1. CsThS3 (space group C2/m): r²SCAN+rVV10 shifted to the HSE06 gap calculated optical absorption onset relative to E$_g$ 0.64 eV, photon energy hν at the 10 per micron onset of direct absorption 4.11 eV, α$_{dir}$(589 nm) 0.00 per μm, maximum theoretical PV efficiency for a 0.5-micrometer-thick absorber (direct absorption only) 2.0 %
2. Cs$_3$PaSe$_4$ (space group Cmmm): r²SCAN+rVV10 shifted to the HSE06 gap calculated optical absorption onset relative to E$_g$ 0.28 eV, photon energy hν at the 10 per micron onset of direct absorption 2.89 eV, α$_{dir}$(589 nm) 0.00 per μm, maximum theoretical PV efficiency for a 0.5-micrometer-thick absorber (direct absorption only) 11.4 %
3. Tl$_2$HgSnSe$_4$ (space group I-42m): r²SCAN+rVV10 shifted to the HSE06 gap calculated optical absorption onset relative to E$_g$ 0.61 eV, photon energy hν at the 10 per micron onset of direct absorption 2.21 eV, α$_{dir}$(589 nm) 7.2 per μm, maximum theoretical PV efficiency for a 0.5-micrometer-thick absorber (direct absorption only) 16.4 %
4. NaAgHgBr$_4$ (space group Imma): r²SCAN+rVV10 shifted to the HSE06 gap calculated optical absorption onset relative to E$_g$ 0.41 eV, photon energy hν at the 10 per micron onset of direct absorption 2.99 eV, α$_{dir}$(589 nm) 0.15 per μm, maximum theoretical PV efficiency for a 0.5-micrometer-thick absorber (direct absorption only) 13.6 %